| formula | symmetry | system | theory | remark | result |
|---|---|---|---|---|---|
| trigonal MoNbCr<sub>2</sub>N<sub>4</sub> | P3m1, #156 | - | DFT (r2SCAN) | doubtful: a missing or small moment may come from starting with too little spin, or none | density of states within about 0.4 eV of the Fermi level 0.511 states/eV per atom |
| tetragonal La<sub>8</sub>Ge<sub>5</sub>Bi | I-4, #82 | Ga<sub>Ge</sub> (site 1 of 2), on 1 of 10 sublattice sites | DFT (PBEsol) | - | density of states within about 0.4 eV of the Fermi level 0.692 states/eV per atom |
| tetragonal Ag<sub>2</sub>Pd<sub>9</sub>Nb | P4/mmm, #123 | Li<sub>Ag</sub>, on 1 of 4 sublattice sites | hybrid DFT (HSE06) | - | density of states within about 0.4 eV of the Fermi level 0.509 states/eV per atom |
| rhombohedral Pt<sub>5</sub>W | R32, #155 | - | N12-SX | - | density of states within about 0.4 eV of the Fermi level 0.611 states/eV per atom |
| MgTiRh4Zn2 | P4/mmm | Cd substituting for Zn (site 1 of 2), 1 in 8 | r²SCAN+SOC | - | density of states within about 0.4 eV of the Fermi level 0.402 states/eV per atom |
| trigonal Bi<sub>2</sub>La<sub>3</sub>S | P-3m1, #164 | - | SOGGA | - | density of states within about 0.4 eV of the Fermi level 0.389 states/eV per atom |
| Ni4CuIn | F-43m | - | vdW-DF3-opt1 | not the ground state; doubtful | density of states within about 0.4 eV of the Fermi level 0.977 states/eV per atom |
| Ca4In2O | I41/amd | - | DFT (PBEsol) | - | density of states within about 0.4 eV of the Fermi level 0.320 states/eV per atom |
| monoclinic In<sub>5</sub>N<sub>2</sub>As<sub>3</sub> | Cm, #8 | S<sub>N</sub>, on 1 of 6 sublattice sites | DFT (PBEsol) | - | density of states within about 0.4 eV of the Fermi level 0.138 states/eV per atom |
| tetragonal PdCoTi<sub>2</sub> | P4/mmm, #123 | - | DFT (r2SCAN) | - | density of states within about 0.4 eV of the Fermi level 0.960 states/eV per atom; spin polarisation near the Fermi level 13.09 %; largest spin moment on one atom 1.377 μB |
| MgY2Rh4P3 | C222 | - | DFT (r2SCAN) | - | density of states within about 0.4 eV of the Fermi level 0.412 states/eV per atom |
| orthorhombic NiFe<sub>5</sub>Hf<sub>6</sub> | Immm, #71 | Hf<sub>Fe</sub><sup>×</sup> (site 2 of 3), 24 atoms/cell | HSEsol | - | density of states within about 0.4 eV of the Fermi level 0.610 states/eV per atom |
| L10 MnPt | - | Ta<sub>Mn</sub>, on 1 of 16 sublattice sites | hybrid DFT (HSE06) | doubtful: the run may have ended in a false, metastable or unconverged electronic or spin state | density of states within about 0.4 eV of the Fermi level 0.270 states/eV per atom |
| Cu3Zn | I4/mmm | - | r²SCAN-L | - | density of states within about 0.4 eV of the Fermi level 0.282 states/eV per atom |
| triclinic Ni<sub>5</sub>Pt<sub>4</sub>Fe<sub>4</sub> | P-1, #2 | - | DFT (PBEsol) | - | density of states within about 0.4 eV of the Fermi level 0.911 states/eV per atom; spin polarisation near the Fermi level -47.06 %; largest spin moment on one atom 2.929 μB |
| monoclinic RhRu<sub>5</sub> | C2/m, #12 | - | DFT-LDA | - | density of states within about 0.4 eV of the Fermi level 0.890 states/eV per atom |
| SnGe13 | Imm2 | - | DFT (r2SCAN) | - | density of states within about 0.4 eV of the Fermi level 0.026 states/eV per atom |
| tetragonal Hf<sub>2</sub>Ge | I4/mcm, #140 | - | r²SCAN+rVV10 | - | density of states within about 0.4 eV of the Fermi level 0.379 states/eV per atom |
| AlTi<sub>3</sub>C<sub>2</sub> MAX phase | - | Au<sub>Al</sub>, doped with 12.5% gold | DFT (PBEsol) | - | density of states within about 0.4 eV of the Fermi level 0.365 states/eV per atom |
| YZr5N6 | C2/m | neutral H interstitial, 36-atom cell | DFT (r2SCAN) | - | density of states within about 0.4 eV of the Fermi level 0.293 states/eV per atom |
| V2RhPt | Cmmm | - | DFT-LDA | - | density of states within about 0.4 eV of the Fermi level 0.919 states/eV per atom |
| tetragonal Al<sub>5</sub>Ti<sub>2</sub>Zr | I4/mmm, #139 | Sn<sub>Al</sub> (next to 8 Al and 4 Zr), on 1 of 25 sublattice sites | DFT (PBEsol) | - | density of states within about 0.4 eV of the Fermi level 0.532 states/eV per atom |
| La4Sn3 | I-43d | - | hybrid DFT (HSE06) | - | density of states within about 0.4 eV of the Fermi level 0.395 states/eV per atom; shear modulus (Hill average) 30.00 GPa; Young's modulus (Hill average) 74.78 GPa; elastic constant C11 102.8 GPa; elastic constant C12 22.20 GPa; elastic constant C44 24.58 GPa |
| tetragonal Ga<sub>4</sub>Pd<sub>3</sub>PtCa<sub>2</sub> | P-4m2, #115 | Ga<sub>Pd</sub><sup>×</sup> (4-fold site), 30 atoms/cell | DFT (PBEsol) | - | density of states within about 0.4 eV of the Fermi level 0.474 states/eV per atom |